Calculated properties

wurtzite GaN (P63mc), Cd on Ga's site next to P on N's site, in its lowest form at each charge by HSE06 hybrid DFT (remark: the pair may not be bound; not checked against measurements) -> ΔE^f (q = -1, E_F = E_v, hydrostatic, ΔV/V_0 = -1.5%) 423 meV, ΔE^f (q = -1, E_F = E_v, hydrostatic, ΔV/V_0 = +1.5%) -413 meV, ΔE_form (-2% biaxial strain, (001) plane, q = -1, E_F at VBM) 868 meV, ΔE_form (+2% biaxial strain, (001) plane, q = -1, E_F at VBM) -997 meV, strain-induced shift in formation energy for the lowest-energy defect orientation, uniaxial stress along [100], -1% strain, q = -1, E_F = E_VBM 108 meV, strain-induced shift in formation energy for the lowest-energy defect orientation, uniaxial stress along [100], +1% strain, q = -1, E_F = E_VBM -186 meV